| compound | space group | method | volume [Å³/atom] |
|---|---|---|---|
| La3Pd3Se4 | I-43d, cubic | r2SCAN | 23 |
| MnPtO4 | P21/c, monoclinic | r²SCAN+U | 11 |